First-principles data

At the HSE06 ΔSCF on r2SCAN+rVV10 geometries level, a surface Ti atom (bonded to 2 F and 4 O, and to O of the adsorbate; 1.4 Å below the adsorbate-free surface's top heavy atom) beside intact adsorbed iPrOH on fluorinated anatase TiO<sub>2</sub>(101) bearing F at 5.2 terminal and 5.2 bridging sites per nm² (coverage 0.86 per nm²) (remark: its lab check passed, but had no case like this; its calibration, in a metal, may not carry over; less sure, as electrons probably drifted into a level that the hole pulls down; functionals disagree widely; less sure for a transition metal in a compound) shows a Ti 2p3/2 binding energy (referenced to the vacuum level of the adsorbate-free surface, calibrated to one measured line) of 466.31 eV.
At the r2SCAN ΔSCF on r2SCAN+rVV10 geometries level, a surface Ti atom (bonded to 5 N, and to F and W of the adsorbate; 0.1 Å above the adsorbate-free surface's top heavy atom; one of 2 alike) beside the adsorbed product of the step WF5* → WF4* + F* (earlier: WF6 dissociates at its bond to F) on bare, unpassivated (100) TiN (coverage 0.86 per nm²) (remark: its lab check passed, but had no case like this; its calibration, in a metal, may not carry over; the product may have lower forms) shows a Ti 2p3/2 core-level binding energy relative to E<sub>F</sub> (calibrated against one experimental peak) of 454.77 eV.